DFT results

Task: estimate the DFT-r2SCAN result for Nb<sub>4</sub>TaN<sub>5</sub> (space group R-3m) (P = 6 GPa).
Answer: lattice constant a 3.101 Å, lattice constant c 37.97 Å, density 9.808 g/cm³ and mean distance to the nearest neighbour 2.183 Å